DFT results

Within ωB97M-V//r2SCAN+rVV10, the reaction Hf(CH3COO)* + CH3COOH(g) → Hf(CH3COO)2* + H* (on O) at a top Hf atom (originally bonded to 5 O) on clean amorphous HfO2 surface (1.19 nm² cell) (remark: not checked against measurements; a state may be metastable; one patch of a glass that a learned potential made) is found to have a ligand uptake energy (negative = exothermic) of -1.95 eV.
A freestanding (100) thin film (t = 2.28 nm) of rhodium metal (Fm-3m, No. 225) (12 atomic layers, 300 K, current along [011]) was studied in r²SCAN (remark: not checked against measurements), where its ballistic conductance per unit width equals 52.9 G₀/nm, its Sharvin conductance per unit cross section GSh/A equals 1.79 ×10¹⁵ S/m², its ballistic conductance per area normalized to the bulk value equals 0.776 and its electrical conductivity normalized to the bulk value for the same constant relaxation time equals 0.605.
the Cl⁻ + Te channel in DEA to gaseous TeCl was studied in PBE0-D3(BJ)//ωB97X-D3(BJ) (remark: not checked against measurements), where its thermochemical threshold at 0 K equals -0.80 eV.
N on Si's site in β-Si3N4 (P63/m) (net spin 1 μB at charge -2 and 0 μB at charge -3) was studied in HSE06, where its total mass-weighted distortion ΔQ (-2/-3) equals 2.72 amu^½ Å and its maximum ionic displacement between the -2 and -3 charge states equals 0.50 Å.
An O atom (neighbours Ga at 1.82 Å (which has 4 O), In at 2.08 Å (5 O), In at 2.23 Å (6 O); 3.39 Å from the defect) at an O vacancy (charge 0; the missing O was bonded to 3 In and 1 Zn; nearest metals Zn at 1.7 Å, In at 1.8 Å, In at 2.2 Å, In at 2.6 Å and Zn at 3.5 Å) in amorphous indium gallium zinc oxide with an atomic ratio of In:Ga:Zn = 2:1:1 (1 eV broadening, energy scale calibrated to ZnO's measured peak) was studied in r2SCAN with half a core hole (remark: not checked against measurements; a learned potential made the glass), where its O K-edge absorption cross section at the 1st of 2 peaks equals 1.01 Mb and its absolute height of the 2nd of 2 peaks in the oxygen K-edge absorption spectrum equals 1.06 Mb.
N at the coincidence interface of Mo(110) with N-terminated TiN(111) (most stable site, one solute atom per 0.98 nm², matched at 14:13 surface cells, rotated by 0.8°, TiN strained by 0.2% and -2.7%) was studied in r²SCAN (remark: an idealized interface, with no sites tried inside the TiN), where its distance between the nitrogen solute and its closest molybdenum neighbor equals 2.04 Å, its distance between the nitrogen solute and its closest nitrogen neighbor equals 2.81 Å, its Bader charge of the nitrogen solute equals -1.55 e and its nitrogen solute atomic volume from Voronoi analysis equals 9.3 Å³.
Within harmonic transition-state theory on r2SCAN+rVV10//rev-vdW-DF2, the reaction CHCHCHCCCHO* + O* → CHCHCHCCCO* + OH* on Ru(10-11) (remark: the same calculation in rev-vdW-DF2 missed its lab check on barriers) is found to have a 200 °C forward rate constant per site at unit coverages, log10(k/s⁻¹) of -6.3, a 300 °C forward rate constant per site at unit coverages, log10(k/s⁻¹) of -2.9, a 400 °C forward rate constant per site at unit coverages, log10(k/s⁻¹) of -0.5 and a 300 °C reverse rate constant per site at unit coverages, log10(k/s⁻¹) of 1.2.
bilayer HfSe2 stacked AbC AcB with one layer rotated in plane by 180° (at +2% biaxial strain, sites lettered from the bottom, anions in capitals) was studied in optB86b-vdW (remark: not checked against measurements; sensitive to the choice of valence shells), where its van der Waals gap (distance between facing atomic planes) equals 3.122 Å.
The reaction Si3H8(g) + H* → Si2H5* + SiH4(g) (exchange with a surface group; the molecule's Si atom gives one of its own H atoms to the leaving group, and takes the surface's) at a surface Ge atom on H-covered Ge(110) (1.36 nm² cell) was studied in HSE06-D3(BJ)//r2SCAN+rVV10 (remark: not checked against measurements), where its adsorption energy before reaction (negative if bound) equals -0.51 eV, its reaction energy ΔE, separated reactants → separated products equals -0.58 eV, its product-complex energy relative to the separated reactants (products adsorbed, not yet desorbed) equals -0.83 eV and its desorption energy of the gas-phase product equals 0.25 eV.
A vacancy of Si in ZrSiO4 (I41/amd) (in its lowest form at each charge) was studied in HSEsol (remark: the same atoms are lower as another defect; a doubtful state; the supercell may bias an open shell's anisotropy; not checked against measurements), where its formation energy sensitivity to equibiaxial tensile strain in the (001) plane for the defect with charge 0, ∂E_form/∂ε equals -99 meV/%, its minimum ∂E_form/∂ε over orientations, uniaxial tension along [100] with lateral relaxation, charge state 0 equals -56 meV/% and its dE_f/dε for uniaxial stress ∥ [100] (ε > 0 in tension, q = 0, max. over orientations) equals -38 meV/%.
Within RPBE on r2SCAN geometries, Ta on Ti's site in Ti2N (P42/mnm) (remark: not checked against measurements) is found to have a dissolution energy of Ta with elemental bulk Ta and Ti as reference states of 0.64 eV.
Within r²SCAN, an added K atom in a-In2O3 (charge +1, mean over cells) (remark: a learned potential made the glass) is found to have a Bader charge on the potassium (K) atom before migration of 0.79 e, a N↑ − N↓ in the initial state of migration of 0 μ_B, a shortest interatomic distance to K in the initial state of migration of 2.45 Å and an initial-state strain energy of the glass matrix for migration of 1.60 eV.
Within RPBE on rescaled r2SCAN geometries, a freestanding (111) thin film (t = 0.69 nm) of aluminum (Fm-3m, No. 225) (3 atomic layers, with 7.3 N atoms/nm² adsorbed in an ordered layer on the top face, 300 K, current along [1-21]) (remark: not checked against measurements) is found to have a Sharvin conductance per unit width with EF shifted by -0.2 eV of 8.66 G₀/nm, a Sharvin conductance per unit width with EF shifted by -0.1 eV of 8.59 G₀/nm, a Sharvin conductance per unit width with EF shifted by +0.1 eV of 8.07 G₀/nm and a Sharvin conductance per unit width with EF shifted by +0.2 eV of 8.34 G₀/nm.
SiMe4 adsorbed on TiN(111), with a full layer of NH in the places of the next N (coverage 1.08 per nm², intact) was studied in vdW-DF2 (remark: not checked against measurements; an idealized termination), where its energy of adsorption, negative when adsorption is favorable equals -0.42 eV.
An Al-on-Mo antisite in Mo3Al (Pm-3n, No. 223) was studied in PBEsol + dilute-defect thermodynamics with r2SCAN vibrations (remark: not checked against measurements), where its log10 of the equilibrium defect concentration per lattice site at 400 °C in the stoichiometric crystal equals -9.2, its log10 of the equilibrium defect concentration per lattice site at 400 °C with 0.2 at.% excess Al equals -2.7 and its log10 of the equilibrium defect concentration per lattice site at 400 °C with 0.2 at.% excess Mo equals -15.8.
O atom elimination from PbOF upon gas-phase electron capture to leave the PbF⁻ anion was studied in B2GP-PLYP-D3(BJ)//ωB97X-D3(BJ) (remark: not checked against measurements), where its thermochemical threshold at 0 K equals 1.71 eV.
The reaction SiCl4 → SiCl3* + Cl* (opening one of the surface's Si-O bonds) on amorphous SiO2 after drying, with exposed, strained Si and a free OH coverage of 1.4 per nm² (1.45 nm² cell) was studied in ωB97M-V//r2SCAN+rVV10 (remark: not checked against measurements; one patch of a glass that a learned potential made; the slab has a lower form), where its reaction energy with the products still adsorbed, referenced to the separated reactants equals -1.44 eV.
Within CCSD(T)//PBE0-D3(BJ), the gas-phase reaction SbH2(OEt) → SbH3 + MeCHO (remark: not checked against measurements) is found to have a ΔH(298 K) of reaction of 64.2 kJ mol⁻¹.
the gas-phase reaction Si(NMe2)2(OiPr)2 → Si(NMe2)2(OiPr) + OiPr was studied in a collision-limit estimate on CCSD(T)//PBE0-D3(BJ) (remark: not checked against measurements), where its log10 of the upper limit to the high-pressure-limit rate constant (s⁻¹) at 200 °C equals -37.2, its log10 of the upper limit to the high-pressure-limit rate constant (s⁻¹) at 300 °C equals -27.0 and its log10 of the upper limit to the high-pressure-limit rate constant (s⁻¹) at 400 °C equals -19.9.
Within HSE06 on r2SCAN+rVV10 geometries, HfO2:Ce (Pca2₁, Ce on 3.12% of cation sites) (stress-free, one quasi-random Hf31CeO64 cell, uniform polarization reversal with oxygen crossing the cation planes, through Pbcm) (remark: not checked against measurements) is found to have a polarization switching barrier of 197.6 meV per formula unit.
The model's 4 O atoms bonded to three Hf and one W in the monoclinic HfO2(010) in a stack of monoclinic HfO2(010) between W(110) electrodes was studied in PBEsol on r2SCAN geometries (remark: atoms' shifts narrowly missed their lab check; one small model of the interface; the shift's zero is unsure by a few tenths of an eV), where its mean initial-state O 1s binding energy relative to its average 3 to 5.5 Å from the metal electrode in (010)-oriented monoclinic HfO2 equals 0.37 eV, its lowest oxygen 1s binding-energy shift excluding final-state screening, referred to the average photoemission line in monoclinic-phase HfO2(010) between 3 and 5.5 Å from the metal equals 0.10 eV and its maximum initial-state O 1s core-level shift relative to the mean line in monoclinic HfO2(010) at 3 to 5.5 Å from the metal equals 0.71 eV.
Within HSE06 (partly with r2SCAN force constants) + T-matrix and Boltzmann transport, a substitutional Ta atom in silicon (charge -1, 2 unpaired electrons, no free-carrier scattering) (remark: the same calculation in r2SCAN missed its lab check on dopants that give free carriers; leaves out scattering by the defect's spin or reorientation; from a small supercell, whose images affect the defect strongly) is found to have a defect concentration giving ΔκL/κL,0 = −10% at room temperature of 1.3e+18 per cm³ and a defect concentration giving ΔκL/κL,0 = −50% at room temperature of 3.3e+19 per cm³.
adsorbed MoO2Cl2 on bare amorphous InGaZnO4 (coverage 0.86 per nm², reacted: split into MoO2Cl (on Ga and O) and Cl (on Zn), 1 Mo-Cl bond opened) was studied in RPBE-D3//r2SCAN+rVV10 (remark: not checked against measurements; one small patch, and a learned potential made the glass; other products may be lower), where its ΔE_ads, reactive, from the gas phase (exothermic < 0) equals -2.76 eV.
Within B2GP-PLYP-D3(BJ)//ωB97X-D3(BJ), the unimolecular decomposition of TaF3Cl2(g) to TaF2Cl2(g) and F(g) (remark: not checked against measurements) is found to have a dissociation energy at 0 K of 5.75 eV.
Within r2SCAN+rVV10, the reaction Ge2H6(g) → GeH3* + GeH3* (dissociative adsorption; the two halves go to facing atoms of two dimer rows) at whichever two nearby dimer atoms give the lowest path (bare Ge and bare Ge) on clean Si(001)-2×1, with its top three layers of Ge (2.36 nm² cell) (remark: not checked against measurements) is found to have an adsorption energy before reaction (negative if bound) of -0.60 eV, a reaction energy relative to the separated reactants of -1.45 eV and a best-site reaction energy, separated reactants to product (best of the sites found) of -1.94 eV.
Within r2SCAN+rVV10, monoclinic (P21/c) HfO2 where Ta occupies 12.5% of the cation sites and N occupies 6.25% of the anion sites (stress-free, one quasi-random Hf28Ta4O60N4 cell) (remark: not checked against measurements) is found to have a shortest lattice parameter of the pseudocubic cell of 5.078 Å, a pseudocubic lattice parameter bpc, with apc ≤ bpc ≤ cpc of 5.156 Å and a max(apc, bpc, cpc) of 5.266 Å.
A Ga atom (bonded to 4 O at 1.80 to 1.88 Å) in a-Ga2O3 (defect-free, quenched sample 1) was studied in HSE06 on r2SCAN geometries (remark: such values missed their lab check; a learned potential made the glass), where its gallium-71 quadrupolar coupling C_Q equals 16.6 MHz.
Within transition-state theory on rev-vdW-DF2//r2SCAN+rVV10, the reaction [C4H9S]* + HfI4 → I* + [C4H9S]HfI3 at a full inhibitor layer of butanethiol (bound by BuSH → C4H9S* + ½ H2; 6.1 per nm²) on clean copper (111) surface (1.48 nm² cell, gas at 10 Pa) (remark: not checked against measurements; a higher saddle may lie on the way; a surface atom is drawn up, over an unknown barrier; an inhibitor lifts off the surface, over an unknown barrier; from a constrained structure, not a true saddle; includes a rearrangement of the surface; the top may be a constrained point on the way into the layer; with estimated vibrations) is found to have a log10 of the site-normalised net rate (s⁻¹) at 150 °C, parallel reactions not considered of -23.8, a log10 of the site-normalised net rate (s⁻¹) at 250 °C, parallel reactions not considered of -19.5 and a log10 of the site-normalised net rate (s⁻¹) at 350 °C, parallel reactions not considered of -16.6.
Within HSE06 ΔSCF on r2SCAN geometries, an In atom (with a share of the trapped electrons; neighbours O at 2.17, 2.19 and 2.27 Å; nearest metal Zn at 2.76 Å; 1.35 Å from the defect) at an O vacancy (charge 0; the missing O was bonded to 2 In and 2 Zn; nearest metals In at 1.4 Å, Zn at 1.8 Å, Zn at 2.6 Å, In at 2.6 Å and Zn at 3.1 Å) in amorphous indium gallium zinc oxide with an atomic ratio of In:Ga:Zn = 5:1:3 (remark: not checked against measurements; a learned potential made the glass) is found to have a core-electron binding energy shift ΔCEBE of In 3d from the In mean in the defect-free film of 0.03 eV.
Within ωB97M-V//ωB97X-D3(BJ), the gas-phase dissociative ionization e⁻ + ZnMe(CH2tBu) → ZnMe⁺ + CH2tBu + 2 e⁻ (remark: not checked against measurements) is found to have a thermochemical threshold at 0 K of 10.29 eV.
Within r²SCAN, an O vacancy near the interface of monoclinic HfO2(001) on amorphous SiO2 (2.2 Å into the amorphous SiO2 from interface 1, total charge 0, reaction: Si-Si + H2O → Si-OH + H-Si) (remark: one path at one site in one model; a route with other bond changes is lower; an end point may not be fully relaxed; may include a change elsewhere in the stack; not checked against measurements) is found to have a forward barrier height of 1.52 eV and an activation energy of the reverse reaction of 2.62 eV.
gaseous Ru(C4H6)⁻ (doublet, anion of: (butadiene)ruthenium) was studied in r2SCAN-D4//ωB97X-D3(BJ), where its electronic energy of the S = 3/2 state relative to the S = 1/2 state equals 0.15 eV.